DFT results

Formula, Space group, System, Theory, Remark, Result
(100) Sc2Pd2Ga surface, "Immm, #71", 8.5 Å thin film, PBEsol+D3(BJ)+SOC, -, workfunction 4.16 eV
YZnFeO6, P312, -, SevenNet-l3i5 (machine-learned potential), -, transverse elastic wave velocity in the polycrystal 2.740 km/s; Debye temperature ΘD from the average sound velocity 402.1 K
(0001) CrRu3 surface, "P6_3/mmc, #194", 4.2 Å thin film, MGGAC, -, theoretical VBM–CBM gap 0.00 eV
Cs2Al2As2O9, "P-1, #2", "Sb-for-As substitution, 1 of 4 replaced", HSE06, -, lattice parameter along the a axis 5.109 Å; unit-cell edge length b 7.342 Å; c 8.406 Å; average distance from the impurity site to the 4 nearest atoms 1.865 Å; ΔV_atom/V_atom 2.384 %
1T-TaS2, -, "Pb-for-Ta substitution, x_Pb = 11.1%", r²SCAN+SOC, "doubtful: the cells may differ in a second way, such as a distortion that only some of them made, so their differences needn't come from the stated change", DOS within ~0.4 eV of EF 0.379 states/eV per atom
TaNbW2, F-43m, "Zr substituting for Ta, 25% Zr", HISS, -, DOS within ~0.4 eV of EF 0.695 states/eV per atom
NbMo4SSe9, "Cm, #8", "two-dimensional crystal, N = 2 layers", rVV10, -, energy of cleavage 0.51 J/m2
cubic BaFeO3, -, -, r2SCAN, doubtful, spin polarisation near the Fermi level 38.47 %